Simulation summary

Ti3Pt (Pm-3n); r2SCAN meta-GGA; ρ_calc 8.82 g/cc; energy relative to competing phases -117 meV per atom; cohesive energy of the solid 5.63 eV per atom; density of states at the Fermi energy 0.71 per eV per atom
La3Pd3Cu2 (P-62m); r2SCAN meta-GGA; ρ_calc 8.13 g/cc; energy relative to competing phases 38 meV per atom; cohesive energy of the solid 4.60 eV per atom; density of states at the Fermi energy 0.47 per eV per atom
Sc3Si6N11 (P4bm); r2SCAN+rVV10; ρ_calc 3.38 g/cc; energy relative to competing phases 147 meV per atom; cohesive energy of the solid 6.18 eV per atom
wolframite-type MoMnO4 (P2/c); r2SCAN meta-GGA; ρ_calc 5.32 g/cc; energy relative to competing phases -58 meV per atom; cohesive energy of the solid 5.53 eV per atom; vs measured: MoMnO4 (α, C2/m): density = 4.05 g/cm³ (297 K, pycnometry)
MnAl2Si (P63/mmc); r2SCAN meta-GGA; ρ_calc 4.17 g/cc; energy relative to competing phases 58 meV per atom; cohesive energy of the solid 3.96 eV per atom; density of states at the Fermi energy 0.30 per eV per atom
AlZr5Sb3 (P6_3/mcm); r2SCAN meta-GGA; ρ_calc 7.37 g/cc; energy relative to competing phases -11 meV per atom; cohesive energy of the solid 5.21 eV per atom; density of states at the Fermi energy 0.46 per eV per atom
L12 PbPd3; GGA-PBEsol; ρ_calc 13.29 g/cc; energy relative to competing phases -70 meV per atom; density of states at the Fermi energy 0.20 per eV per atom; vs measured: density = 13.32 g/cm³ (zvyagintsevite)
K2MnP2 (Ibam); r2SCAN meta-GGA; ρ_calc 2.34 g/cc; energy relative to competing phases 123 meV per atom; cohesive energy of the solid 2.86 eV per atom; density of states at the Fermi energy 0.20 per eV per atom
Ti2La3N6 (I4/mmm); r2SCAN meta-GGA; ρ_calc 6.19 g/cc; energy relative to competing phases -62 meV per atom; cohesive energy of the solid 6.17 eV per atom; density of states at the Fermi energy 0.24 per eV per atom
Pt4Mg3Li (P4/mmm); r2SCAN meta-GGA; ρ_calc 11.98 g/cc; energy relative to competing phases 16 meV per atom; cohesive energy of the solid 4.51 eV per atom; density of states at the Fermi energy 0.25 per eV per atom
perovskite MnNdO3; r2SCAN meta-GGA; ρ_calc 6.97 g/cc; energy relative to competing phases -57 meV per atom; density of states at the Fermi energy 0.10 per eV per atom
lakargiite (ZrCaO3); r2SCAN meta-GGA; ρ_calc 4.62 g/cc; energy relative to competing phases -20 meV per atom; cohesive energy of the solid 6.84 eV per atom; vs measured: density = 4.621 g/cm³ (perovskite type, X-ray cell volume)
Cu2Li (Fd-3m); r2SCAN+rVV10; ρ_calc 5.63 g/cc; energy relative to competing phases -3 meV per atom; cohesive energy of the solid 3.30 eV per atom; density of states at the Fermi energy 0.32 per eV per atom
NbTiC2 (I4_1/amd); r2SCAN meta-GGA; ρ_calc 6.38 g/cc; energy relative to competing phases -7 meV per atom; cohesive energy of the solid 7.42 eV per atom; density of states at the Fermi energy 0.26 per eV per atom
In9Sr19N9 (C2/m); r2SCAN+rVV10; ρ_calc 4.74 g/cc; energy relative to competing phases 15 meV per atom; cohesive energy of the solid 3.50 eV per atom; density of states at the Fermi energy 0.16 per eV per atom
CsCl-type LaZn (Pm-3m); r2SCAN meta-GGA; ρ_calc 6.42 g/cc; energy relative to competing phases -10 meV per atom; cohesive energy of the solid 3.03 eV per atom; density of states at the Fermi energy 0.98 per eV per atom
RhLaAs (I4_1md); r2SCAN meta-GGA; ρ_calc 7.96 g/cc; energy relative to competing phases -1 meV per atom; cohesive energy of the solid 5.37 eV per atom; density of states at the Fermi energy 0.50 per eV per atom
BiPr2Te (I4_1/amd); r2SCAN+rVV10; ρ_calc 7.64 g/cc; energy relative to competing phases -5 meV per atom; density of states at the Fermi energy 0.43 per eV per atom
Ga2Sr3N4 (C2/c); r2SCAN meta-GGA; ρ_calc 5.40 g/cc; energy relative to competing phases 12 meV per atom; cohesive energy of the solid 4.14 eV per atom; vs measured: Ga2Sr3N4 (orthorhombic, Pnna): density = 5.204 g/cm³ (X-ray density)
InMg3N (Pm-3m); r2SCAN meta-GGA; ρ_calc 4.04 g/cc; energy relative to competing phases 99 meV per atom; cohesive energy of the solid 2.89 eV per atom; density of states at the Fermi energy 0.26 per eV per atom
CaMg6Ga2 (C2/m); r2SCAN meta-GGA; ρ_calc 2.53 g/cc; energy relative to competing phases 109 meV per atom; cohesive energy of the solid 2.10 eV per atom; density of states at the Fermi energy 0.38 per eV per atom
CuScSi (Pnma); r2SCAN meta-GGA; ρ_calc 4.87 g/cc; energy relative to competing phases -42 meV per atom; cohesive energy of the solid 4.89 eV per atom; density of states at the Fermi energy 0.30 per eV per atom; vs measured: density = 4.81 g/cm³ (TiNiSi type, X-ray density, X-ray diffraction)
Sc5As4Te (P6_3/mmc); r2SCAN+rVV10; ρ_calc 5.10 g/cc; energy relative to competing phases 4 meV per atom; cohesive energy of the solid 5.18 eV per atom; density of states at the Fermi energy 0.26 per eV per atom
MnCa4O5 (R-3m); r2SCAN+U; ρ_calc 3.72 g/cc; energy relative to competing phases 15 meV per atom